First-principles data

Te diffusion along the Σ5 (310)[001] symmetric tilt grain boundary in fcc Ag | RPBE (remark: the same calculation in r2SCAN missed its lab check) | migration barrier of the pair of substitutional Te and a vacancy on Ag sites (along [001]): 0.56 eV | migration barrier of the pair of substitutional Te and a vacancy on Ag sites (along [1-30]): 0.63 eV | migration barrier of the Te interstitial or interstitialcy (along [001]): 0.44 eV | migration barrier of the Te interstitial or interstitialcy (along [1-30]): 0.56 eV